According to GGA-PBEsol, LaMg4Ba (space group #216) has a volume per atom of 29.7 Å^3/atom.

At the GGA-PBEsol level, In2Pt2AgCd (space group #115) shows a volume per atom of 20.9 Å^3/atom.

According to GAM, ordered Ge0.5Si0.5O2 (space group #65) ((001) plane strained biaxially by -1%) has a volume per atom of 8.8 Å^3/atom.

According to r²SCAN, Pb3SnS4 (space group R-3m) (-1.2% biaxial strain in the (0001) plane) has a volume per atom of 25.8 Å^3/atom.

At the LDA level, GaCuGe (space group #216) shows a volume per atom of 15.7 Å^3/atom.

At the r²SCAN level, ordered Mg0.2Zn0.8Se0.6Te0.4 (space group #160) ((0001) plane strained biaxially by -1%) shows a volume per atom of 25.5 Å^3/atom.

At the vdW-DF-cx level, ordered Sc0.25In0.25Ga0.5N (space group #82) shows a volume per atom of 13.1 Å^3/atom.

According to BLYP, ZrTiRh (space group P4/nmm) has a volume per atom of 18.2 Å^3/atom.

According to HISS, CdBe4Te5 (space group #119) (-0.8% [001] uniaxial strain) has a volume per atom of 24.4 Å^3/atom.

According to r²SCAN, Rh3Pt (space group #25) has a volume per atom of 14.2 Å^3/atom.

At the r²SCAN level, In4NAs3 (space group #156) shows a volume per atom of 25.0 Å^3/atom.

At the r2SCAN+D3(BJ)-ATM level, ordered CuIn0.5Ga0.5S2 (space group #121) shows a volume per atom of 19.6 Å^3/atom.